First-principles data

formula & symmetry & functional & CuAlO2–AgAlO2 mixing energy (R-3m endmembers as reference) [meV per atom] \\
\hline
CuAg2Al3O6 & C2/m, monoclinic & LDA & 13.77 \\